First-principles data

r²SCAN predicts that a Ga atom (bonded to 4 O; 2.65 Å from the defect) at an O vacancy holding one H (charge -1; as H on metal; the missing O was bonded to 3 Ga; nearest metals Ga at 1.6 Å, Ga at 1.6 Å, Ga at 2.1 Å, Ga at 3.3 Å and Ga at 3.4 Å) in amorphous Ga2O3 (remark: not checked against measurements; a learned potential made the glass; metals trap two of the electrons, and in HSE06 such forms are almost never as stable as charge +1; without the cell's charged background, about 0.2 eV higher per unit of positive charge; with the core hole its sign may differ) has an initial-state ΔBE(Ga 1s) vs. the Ga mean in the defect-free film of -0.09 eV and an initial-state Ga 1s core-level binding energy shift relative to the same atom in the defect-free structure of -0.05 eV. HSE06 predicts that a v$_{\mathrm{N}}$ center in beta-Si$_{3}$N$_{4}$ (#176) (in its lowest form at each charge) (remark: the supercell may bias an open shell's anisotropy; not checked against measurements) has a slope of the defect formation energy versus biaxial strain in the (001) plane (tensile positive) for charge state 0 of 52 meV/%, a dE_f/dε for uniaxial stress ∥ [100] (ε > 0 in tension, q = 0, min. over orientations) of -45 meV/% and a highest slope of formation energy vs. tensile strain among defect orientations, uniaxial stress along [100], charge 0 of 125 meV/%. harmonic transition-state theory on r2SCAN+rVV10//rev-vdW-DF2 gives SiFI₂* → SiI₂* + F* on the Si-terminated tetragonal WSi₂(112) surface (remark: the same calculation in rev-vdW-DF2 missed its lab check on barriers; the surface itself rearranges) a decadic logarithm of the forward rate coefficient in s⁻¹ at 200 °C of 1.4, a decadic logarithm of the forward rate coefficient in s⁻¹ at 300 °C of 3.3 and a decadic logarithm of the forward rate coefficient in s⁻¹ at 400 °C of 4.7. r²SCAN gives an O atom (bonded to 1 In, 1 Ga and 1 Zn; 3.62 Å from the defect) at interstitial H (charge -1; as a hydroxyl; nearest metals Zn at 2.5 Å, Ga at 2.7 Å, Ga at 2.8 Å, Zn at 2.8 Å and In at 2.9 Å) in amorphous InGaZnO$_{4}$ generated with a cooling rate of 3 K/ps (remark: not checked against measurements; a learned potential made the glass; metals trap two of the electrons, and in HSE06 such forms are almost never as stable as charge +1; without the cell's charged background, about 0.2 eV higher per unit of positive charge; with the core hole its sign may differ) an initial-state ΔBE(O 1s) vs. the O mean in the defect-free film of -0.34 eV and an initial-state O 1s core-level binding energy shift relative to the same atom in the defect-free structure of -0.19 eV. PBEsol (partly with r2SCAN force constants) + T-matrix and Boltzmann transport predicts that a La$_{\mathrm{Al}}$ center in α-Al$_{2}$O$_{3}$ (neutral, La relaxed off the site, 1e20 defects/cm³, averaged over directions) (remark: the same calculation in r2SCAN missed its lab check; may not be converged in the phonon mesh) has a κ$_{L}$ (300 K, boundary MFP 20 nm) of 9.96 W/m-K, a κ$_{L}$ (300 K, boundary MFP 100 nm) of 14.8 W/m-K and a κ$_{L}$ (300 K, boundary MFP 1000 nm) of 20.5 W/m-K. DD-r2SCAN gives a Mo$_{\mathrm{Hf}}$ center in monoclinic HfO$_{2}$ (net spin 1 μB at charge -3 and 0 μB at charge -4, in a metastable form at charge -3) (remark: one charge is never the lowest (negative U); such values missed their lab check) an optical ionization energy (vertical) for electron detrapping from charge -4 of 1.40 eV. HSE06 on r2SCAN+rVV10 geometries gives a (001) superlattice of rutile TiO2 and SnO2 (3 and 3 cation planes in turn, stress-free) (remark: not checked against measurements) an energy with respect to 0.5 rutile TiO$_{2}$ + 0.5 rutile SnO$_{2}$ of 79.6 meV per formula unit. r²SCAN gives ZnO (hexagonal, P63mc) with 6.25% Ti occupancy on the Zn site (2.6×10²¹ cm⁻³) (periodic array of neutral dopants, at the undoped r2SCAN lattice, site symmetry 3m) (remark: not checked against measurements) an interatomic distance from Ti averaged over its first nearest neighbors (1NN) of 1.932 Å, a smallest interatomic separation between Ti and its nearest neighbors (NN) of 1.931 Å, a longest bond distance from Ti to its first coordination shell of 1.934 Å, a Ti off-center displacement of 0.06 Å, a total moment μ$_{tot}$ per dopant of 0.92 Bohr magnetons and a mean undoped-host bond length at the substitution site of 1.973 Å. r²SCAN predicts that ZnO (hexagonal, P63mc) with 2.78% B occupancy on the Zn site (1.2×10²¹ cm⁻³) (periodic array of neutral dopants, at the undoped r2SCAN lattice) (remark: not checked against measurements) has a mean lattice strain Δa/a on cell relaxation of -0.486 %, a c-axis lattice strain upon cell relaxation of -0.411 %, a basal-plane strain upon cell relaxation of -0.523 %, a doping-induced linear strain coefficient β (ε = βN) of -4.13 Å3 and a computed lattice-strain contribution to the doping-induced band gap change of 0.020 eV. rev-vdW-DF2 on r2SCAN+rVV10 geometries predicts that the reaction Si-CH3 + H2 → Si-H + CH4 of one molecule with one Si-CH3 bond in carbon-doped oxide (SiCOH) with two CH3 for every three Si (amorphous Si$_{27}$C$_{18}$O$_{45}$H$_{54}$ model) (at one 1.83 Å bond picked for a low transition state, with the attacked Si bonded to 3 O and 1 C, and the leaving C to 3 H and 1 Si at angles of 110°, 111° and 113° to the bond) (remark: not checked against measurements; the glass is a bond-switching model) has a relative energy ΔE of the reactant complex (free gas + empty glass = 0) of -0.02 eV. PBE0-D3(BJ)//ωB97X-D3(BJ) predicts that the formation of ZnBr$_{2}$⁺, ZnBr$_{2}$ and 2 outgoing electrons by electron impact on gas-phase [ZnBr$_{2}$]2 (remark: not checked against measurements) has a minimum energy thermochemically required for the reaction at 0 K of 11.45 eV. optB88-vdW//rev-vdW-DF2 predicts that CH$_{3}$CH(CH$_{2}$)CH$_{3}$ transfer from adsorbed Al(CH$_{3}$CH(CH$_{2}$)CH$_{3}$) to the Al-terminated Al$_{3}$Ti(110) surface leaving an adsorbed Al atom (remark: the same calculation in rev-vdW-DF2 missed its lab check) has an activation energy (E$_{a}$) relative to the adsorbed reactant state of 1.10 eV.